{"formula": "orthorhombic erbium yttrium aluminum oxide ErYAl2O6", "sg": "Pmc2_1", "xc": "r²SCAN", "remark": "without LO-TO splitting", "highest optical phonon frequency at Γ [cm-1]": 738}